Calculated properties

HSE predicts that MnPd2Ga [P4/mmm] has a density of states within about 0.4 eV of the Fermi level of 0.301 states/eV per atom, a spin polarisation near the Fermi level of -12.25 % and a largest spin moment on one atom of 4.394 μB.

r2SCAN+rVV10 gives substitutional C on the Se site (site 1 of 2) in CuPd3Se6 [R3] (substituted fraction x = 1/24) a density of states within about 0.4 eV of the Fermi level of 0.459 states/eV per atom.

GGA-PBEsol gives substitutional La on the Ba site in cubic perovskite MoBaO3 (substituted fraction x = 1/8) a density of states within about 0.4 eV of the Fermi level of 0.383 states/eV per atom.

HSEsol predicts that substitutional Cd on the In site in InCu2Pd3 [C2/m] (substituted fraction x = 1/6) has a density of states within about 0.4 eV of the Fermi level of 0.207 states/eV per atom.

HSE12s predicts that Ag5Ge2O6 [P-31m] has a density of states within about 0.4 eV of the Fermi level of 0.126 states/eV per atom.

vdW-DF-C09 predicts that A15 PtCr3 has a density of states within about 0.4 eV of the Fermi level of 1.342 states/eV per atom.

HSE12 gives FeIr2 [P21/m] a density of states within about 0.4 eV of the Fermi level of 0.514 states/eV per atom, a spin polarisation near the Fermi level of -2.46 % and a largest spin moment on one atom of 3.585 μB.

GGA-PBEsol predicts that In8FeLa2 [P4/mmm] (remark: not the ground state) has a density of states within about 0.4 eV of the Fermi level of 0.627 states/eV per atom, a spin polarisation near the Fermi level of -31.37 % and a largest spin moment on one atom of 1.652 μB.